DFT results

[r2SCAN+rVV10] CsPt3In5Ga (Pmmn, #59): E_f = -0.46 eV per atom